Compound  Symmetry  Case  Method  Result
Al$_5$P$_3$BiSb  No. 160  -  DFT-LDA  electronic DOS in a window of about ±0.2 eV centered on the Fermi energy 0.071 states/eV per atom
Sc$_3$CuAl$_3$Si$_2$  No. 189  -  rSCAN  electronic DOS in a window of about ±0.2 eV centered on the Fermi energy 0.481 states/eV per atom
ZrNb$_2$Mo$_3$  No. 123  -  WC  electronic DOS in a window of about ±0.2 eV centered on the Fermi energy 1.033 states/eV per atom
V$_5$Si  No. 65  -  TM  electronic DOS in a window of about ±0.2 eV centered on the Fermi energy 0.920 states/eV per atom
Ta$_3$Ir$_5$  No. 38  -  OFR2  electronic DOS in a window of about ±0.2 eV centered on the Fermi energy 0.555 states/eV per atom
α-Ti  P63/mmc  -2% uniaxial strain along [0001]  hybrid DFT (HSE06)  electronic DOS in a window of about ±0.2 eV centered on the Fermi energy 0.562 states/eV per atom; ⟨v$_F$⟩ 4.376 10⁵ m/s; E$_{strain}$ 3.995 meV per atom; axial stress under uniaxial loading (tensile positive) -3.782 GPa
TaMoRhPt  No. 47  -  rev-vdW-DF2  electronic DOS in a window of about ±0.2 eV centered on the Fermi energy 0.533 states/eV per atom; ⟨v$_F$⟩ 5.894 10⁵ m/s
CaRhAg  No. 74  -  WC  electronic DOS in a window of about ±0.2 eV centered on the Fermi energy 0.743 states/eV per atom